{"formula": "zinc-blende GaBi", "xc": "HSE06 with spin-orbit coupling", "spin–orbit lowering of the HSE06 gap Eg [eV]": 0.00}